Computed values

We ran HSE06 on MoInO4 (010) [No. 65] (thickness t = 10.2 Å) (remark: doubtful: the run may have ended in a false, metastable or unconverged electronic or spin state) and found that its largest atomic spin magnetic moment is 0.982 Bohr magnetons.